Computed values

[rev-vdW-DF2] MoOCl2 on the Mo/Si-terminated (110) surface of tetragonal MoSi2: shortest bond from adsorbate Mo to surface Si = 2.27 Å, shortest bond from adsorbate Mo to surface Mo = 2.75 Å, shortest bond from adsorbate Cl to surface Mo = 2.52 Å, shortest bond from adsorbate O to surface Si = 1.75 Å, shortest bond from adsorbate O to surface Mo = 2.12 Å, longest Mo-Cl bond length within the adsorbate = 2.69 Å
[rev-vdW-DF2] Mo(CO)4 adsorbed on Si-terminated Mo5Si3(110): shortest bond from adsorbate Mo to surface Si = 2.54 Å, shortest bond from adsorbate Mo to surface Mo = 3.08 Å, shortest bond from adsorbate C to surface Mo = 2.08 Å, shortest bond from adsorbate O to surface Mo = 2.20 Å, longest Mo-C bond length within the adsorbate = 2.21 Å, longest C-O bond length within the adsorbate = 1.25 Å
[rev-vdW-DF2] MoO2Cl2 on Si-precovered Mo(110) (16.9 Si/nm²), supercell area of 1.12 nm² (remark: the surface itself rearranges; the layer rearranges into a higher form than its reference, and a lower one may exist; a ligand has nearly left the adsorbed molecule): shortest bond from adsorbate Mo to surface Si = 2.63 Å, shortest bond from adsorbate O to surface Si = 1.72 Å, longest Mo-Cl bond length within the adsorbate = 2.34 Å, longest Mo-O bond length within the adsorbate = 2.46 Å
[rev-vdW-DF2] Mo(PF3)5 adsorbed on Si-terminated Mo3Si(110) (remark: a ligand is bound by another atom than usual): shortest bond from adsorbate Mo to surface Si = 2.69 Å, shortest bond from adsorbate F to surface Mo = 2.50 Å, shortest bond from adsorbate P to surface Mo = 2.33 Å, longest Mo-P bond length within the adsorbate = 2.39 Å, longest F-P bond length within the adsorbate = 1.65 Å, Mo-F bond length within the adsorbate = 2.53 Å